Computed values

the gas-phase protolysis Ru(MeCp)2 + N2H4 → Ru(NH2NH)(MeCp) + MeCpH, MeCpH: 1-methylcyclopentadiene
functional: PW6B95-D3(BJ)//ωB97X-D3(BJ)
remark: the same calculation in ωB97M-V missed its lab check on activation energies; the saddle lies below the separated products; part of the path wasn't followed, so the barrier may be higher
singlet TS enthalpy relative to isolated reactants (T = 298 K): 199.6 kJ/mol

amorphous multicomponent oxide with In, Ga and Zn cations in a mole ratio of 2:1:2, O atom (bonded to 2 In and 2 Zn; to 1 In and 2 Zn without the defect; 3.49 Å from the defect) at an O vacancy holding one H (charge +1; as H on metal; the missing O was bonded to 1 Ga and 3 Zn; nearest metals Zn at 2.0 Å, Zn at 2.2 Å, Ga at 2.3 Å, Zn at 2.7 Å and Zn at 3.3 Å)
functional: DFT-r2SCAN
remark: such values missed their lab check; a learned potential made the glass
¹⁷O quadrupolar coupling constant C_Q: 1.96 MHz
η<sub>Q</sub>: 0.71

amorphous In-Zn oxide (In:Zn = 1:5), Zn atom (bonded to 4 O at 1.84 to 2.07 Å), defect-free, quenched sample 3
functional: LAK on r²SCAN geometries
remark: such values missed their lab check; a learned potential made the glass
⁶⁷Zn quadrupolar coupling constant C_Q: 33.5 MHz

single Sn adatom on monolayer h-BN
functional: DFT-PBEsol
remark: the same calculation in r2SCAN+rVV10 missed its lab check on barriers
minimum activation energy for surface diffusion by hopping: 0.263 eV

reactant complex of the gas-phase protolysis Cu(hfac)(cod) + CH3OH → Cu(CH3O)(cod) + Hhfac, singlet; Hhfac: hexafluoroacetylacetone (enol), cod: 1,5-cyclooctadiene, hfac: hexafluoroacetylacetonate
functional: r²SCAN-D4//ωB97X-D3(BJ)
remark: not checked against measurements
298 K enthalpy referenced to the isolated reactants: -30.5 kJ/mol

homogeneous gas reaction in which IrCl3 oxidatively adds N2H4 to afford Ir(NH2)2Cl3
functional: r²SCAN-D4//ωB97X-D3(BJ)
remark: the same calculation in ωB97M-V missed its lab check on transition metals' reaction enthalpies; strong spin-orbit coupling is left out
H(products) − H(reactants) at 298 K: -306.7 kJ/mol

gas-phase dissociative electron attachment e⁻ + SeMe(OtBu) → Se(OtBu)⁻ + CH3
functional: CCSD(T)//ωB97X-D3(BJ)
remark: not checked against measurements
thermochemical onset at 0 K: 0.68 eV

bare a-Al<sub>2</sub>O<sub>3</sub>, W atom (in F5W; bonded to 5 F, and to 2 O of the surface) of reacted WF6 (split into F5W (on Al and O) and F (on Al)), coverage 0.90 × 10¹⁴ cm⁻²
functional: r²SCAN+rVV10
remark: one small patch, and a learned potential made the glass; other products may be lower
shortest W–F bond length: 1.84 Å
longest W-F bond distance: 2.12 Å
minimum W–O bond distance to the substrate: 1.89 Å
d<sub>max</sub>(W–O_surf): 2.02 Å
height relative to the topmost heavy atom of the surface before adsorption: 1.5 Å

monoclinic ZrO<sub>2</sub> (#14), Ca-Cl pair (Ca<sub>Zr</sub>–Cl<sub>O</sub>), charge 0, spin 1/2, on the O site with 3 Zr at a mean 2.09 Å, about C1 symmetry, nucleus: Cl with 3 O at 2.43 to 2.68 Å, 3 Zr at 2.48 to 2.87 Å and 1 Ca at 2.59 Å, part of the defect, 2.43 Å from the atom with the most spin
functional: r²SCAN on HSE06 geometries
remark: this charge is never the stable one
eQV_zz/h for ³⁵Cl: 13.9 MHz
spin-up minus spin-down electron count in the atom's Voronoi cell: 0.144 electrons

CoSi<sub>2</sub> (#225), Ga diffusion by exchange with a vacancy, substituting for Si, as a complex with a vacant Si site
functional: DFT-r2SCAN
remark: not checked against measurements; a structure wasn't relaxed in its final electronic state; a saddle isn't fully relaxed; an upper bound; activation energies built on it missed their lab check
activation energy for migration in three dimensions: 1.61 eV
E<sub>saddle</sub>,max (solute hops) − E<sub>min</sub> (solute–vacancy pair): 1.16 eV

NbAs (#109), freestanding 4.12-nm-thick (001)-oriented thin film, thickness: 28 atomic layers, surfaces: nonequivalent, top termination: Nb
functional: DFT-r2SCAN
remark: this method missed its lab check on elements' work functions; magnetic here, unlike the bulk, perhaps spuriously
average work function of the top and bottom surfaces: 4.42 eV

I loss from SiClI<sub>2</sub>* to give SiClI* and I* on Si-terminated C49-TiSi<sub>2</sub>(021) (a axis shortest, b axis longest)
functional: harmonic transition-state theory on optB88-vdW//rev-vdW-DF2
remark: the same calculation in rev-vdW-DF2 missed its lab check on barriers; the surface itself rearranges; an adsorbate has partly split; further bonds break past the saddle
log10 of the rate constant of the forward reaction in s⁻¹ at 200 °C: 11.6
log10 of the rate constant of the forward reaction in s⁻¹ at 300 °C: 11.7
log10 of the rate constant of the forward reaction in s⁻¹ at 400 °C: 11.8

OH-terminated anatase TiO<sub>2</sub>(001) (4.7 terminal OH nm⁻²), surface Ti atom (bonded to 6 O; 1.5 Å below the adsorbate-free surface's top heavy atom) beside intact adsorbed ClF3, coverage 0.78 × 10¹⁴ cm⁻²
functional: r²SCAN+rVV10
remark: the real surface's full reconstruction is left out; partly dissociated, with a bond stretched by over 18%
shortest Ti–O bond length: 1.80 Å
longest Ti-O bond distance: 2.17 Å

H2O adsorbed on Ir(211) precovered with 12.8 F per nm², 1.09 nm² cell
functional: rev-vdW-DF2
remark: this method missed its lab check on clean surfaces; the layer rearranges into a higher form than its reference, and a lower one may exist
adsorption energy E<sub>ads</sub> (negative = bound): -1.45 eV
shift in adsorption energy vs. the clean surface (positive if weaker): -0.73 eV

COOH* → CO* + OH* on Rh(100)
functional: harmonic transition-state theory on optB88-vdW//rev-vdW-DF2
remark: the same calculation in rev-vdW-DF2 missed its lab check on barriers; the saddle is mainly another motion than the bond's breaking
log10 of the rate constant of the forward reaction in s⁻¹ at 200 °C: 8.0
log10 of the rate constant of the forward reaction in s⁻¹ at 300 °C: 9.0
log10 of the rate constant of the forward reaction in s⁻¹ at 400 °C: 9.7
300 °C reverse rate constant per site at unit coverages, log10(k/s⁻¹): 1.6

metathesis reaction MoO<sub>2</sub>Cl<sub>2</sub> + BBr<sub>3</sub> → MoO<sub>2</sub>BrCl + BBr<sub>2</sub>Cl in the gas phase
functional: ωB97X-D3(BJ)
length of the newly formed Mo–Br bond in the first product: 2.39 Å
Mayer bond order (MBO) of the newly formed Mo–Br bond in the first product: 1.02
Mo Hirshfeld charge (first product): 0.86 e
d(B–Cl) of the new bond in the second product: 1.73 Å
Mayer bond order between the newly bonded B and Cl atoms in the second product: 1.36
Hirshfeld charge on B in the second product: 0.11 e